HfZrO4 (hafnium zirconium oxide) (I4_1/a); r2SCAN meta-GGA; Γ-point frequency of the computational cell's topmost phonon branch: 718.8 1/cm; E_mix (ref. HfO2 and ZrO2, both P42/nmc): 0.855 meV atom⁻¹
Al2InGa3As6 (P31m); DFT (PBEsol); Γ-point frequency of the computational cell's topmost phonon branch: 360.6 1/cm; E_mix (ref. InGaAs2 and AlGaAs2, both P3m1): -4.886 meV atom⁻¹
YScPt2Bi2 (P-4m2); r2SCAN meta-GGA; Γ-point frequency of the computational cell's topmost phonon branch: 212.3 1/cm; E_mix (ref. YPtBi and ScPtBi, both F-43m): 9.552 meV atom⁻¹
W2CrMoO12 (tungsten chromium molybdenum oxide) (Pmm2); WC; Γ-point frequency of the computational cell's topmost phonon branch: 1061 1/cm
ZnB2CSi (Pmn2_1); PET-MAD-S 1.6 (machine-learned potential) (remark: doubtful: it relaxed to a cell whose proportions differ from the given one's by over 8%); Γ-point frequency of the computational cell's topmost phonon branch: 1083 1/cm
BaCaHfSnO6 (I-4); DFT (PBE); Γ-point frequency of the computational cell's topmost phonon branch: 742.4 1/cm
Cs3Sn2PbI9 (cesium tin lead iodide) (P-3m1); SevenNet-0 (machine-learned potential); Γ-point frequency of the computational cell's topmost phonon branch: 112.3 1/cm
ZrSe2 (zirconium selenide), nanosheet; r2SCAN meta-GGA; Γ-point frequency of the computational cell's topmost phonon branch: 260.2 1/cm
VHfZrNbO8 (I-4); MACE-MPA-0 (machine-learned potential); Γ-point frequency of the computational cell's topmost phonon branch: 757.0 1/cm
MoWTe4 (molybdenum tungsten telluride), nanosheet; r2SCAN meta-GGA; Γ-point frequency of the computational cell's topmost phonon branch: 284.1 1/cm
Cs4SnTe2S2 (Cmm2); PET-OMAD-S (machine-learned potential); Γ-point frequency of the computational cell's topmost phonon branch: 327.8 1/cm
VCl3 (vanadium chloride), nanosheet; SevenNet-0 (machine-learned potential); Γ-point frequency of the computational cell's topmost phonon branch: 298.0 1/cm
SnGeSeS (Amm2); PET-OMAD-S (machine-learned potential); Γ-point frequency of the computational cell's topmost phonon branch: 240.9 1/cm
SnGeSb4Te8 (P2/m); PET-OMat-S (machine-learned potential); Γ-point frequency of the computational cell's topmost phonon branch: 134.3 1/cm
Ag2Sb2TeSe3 (I4/mmm); SevenNet-l3i5 (machine-learned potential); Γ-point frequency of the computational cell's topmost phonon branch: 122.2 1/cm
Cd2TeSe (P-4m2); PET-OMAD-S (machine-learned potential); Γ-point frequency of the computational cell's topmost phonon branch: 172.7 1/cm; E_mix (ref. CdTe and CdSe, both F-43m): 14.38 meV atom⁻¹
cubic perovskite BaTiO3; DFT (PBEsol); Γ-point frequency of the computational cell's topmost phonon branch: 748.6 1/cm
BeIBr (Ima2); PBE+D3(BJ); Γ-point frequency of the computational cell's topmost phonon branch: 546.1 1/cm; E_mix (ref. BeBr2 and BeI2, both Ibam): 6.541 meV atom⁻¹
PbVSe3 (lead vanadium selenide) (P6_3/mmc); PET-OMat-S (machine-learned potential); Γ-point frequency of the computational cell's topmost phonon branch: 251.6 1/cm
Ce2SnSiO8 (I-4m2); DFT (PBE); Γ-point frequency of the computational cell's topmost phonon branch: 831.8 1/cm; E_mix (ref. CeSiO4 and CeSnO4, both I41/amd): 20.55 meV atom⁻¹; GH: 40.24 GPa; Young's modulus (Voigt–Reuss–Hill average): 110.1 GPa
K2ReI4Cl2 (I4/mmm); SevenNet-0 (machine-learned potential); Γ-point frequency of the computational cell's topmost phonon branch: 273.7 1/cm
Sr-Sn compound SrSn3 (Pm-3m); DFT (PBE); Γ-point frequency of the computational cell's topmost phonon branch: 141.5 1/cm
SiGe7 (P-43m); Tersoff (force field); Γ-point frequency of the computational cell's topmost phonon branch: 411.4 1/cm; mixing enthalpy (reference states: Si and Ge, both in space group Fd-3m): 3.595 meV atom⁻¹
MgO (magnesium oxide) (Fm-3m); AM05; Γ-point frequency of the computational cell's topmost phonon branch: 527.9 1/cm